Simulation summary

[r²SCAN] tetragonal BaCoS2 (space group P4/nmm): E_form = -1.4 eV/atom
[optPBE-vdW] intermetallic BaCa2Cu2Al2 (space group No. 166): E_form = -0.2 eV/atom
[HSE] Ti5Mo4Al (space group P4/mmm): E_form = -0.1 eV/atom
[WC] intermetallic TiMnPtTl (space group No. 216) (remark: doubtful: it includes the strain energy of another functional's geometry): E_form = -0.1 eV/atom
[GGA-PBEsol] intermetallic PdAu6Al (space group No. 123): E_form = -0.2 eV/atom
[r2SCAN+D3(BJ)] NbSn3Se6Te2 (space group No. 156): E_form = -0.3 eV/atom
[r²SCAN] CuAgHgSnTe4 (space group I-4): E_form = -0.2 eV/atom
[HSE] MgPb3Sn2Te6 (magnesium lead tin telluride) (space group No. 156): E_form = -0.5 eV/atom
[GGA-PBEsol] Ba2GeS3 (space group No. 15): E_form = -1.5 eV/atom
[r²SCAN] quadruple perovskite YV4Cu3O12: E_form = -2.3 eV/atom
[r²SCAN] BaMoCl6 (space group R-3): E_form = -1.8 eV/atom
[AM05] La3B2C2N2 (space group No. 12): E_form = -0.8 eV/atom
[MS-PBEl] TiSnVS6 (titanium tin vanadium sulfide) (space group No. 163) (remark: doubtful: it includes the strain energy of another functional's geometry): E_form = -0.7 eV/atom
[PET-OMAD-S (machine-learned potential)] Cu2HgSiS2Te2 (space group No. 42): E_form = -0.2 eV/atom
[GGA-PBEsol] Co2Cu3In5 (space group P3m1): E_form = 0.3 eV/atom
[GGA-PBEsol] tantalum phosphide (space group No. 225): E_form = -0.5 eV/atom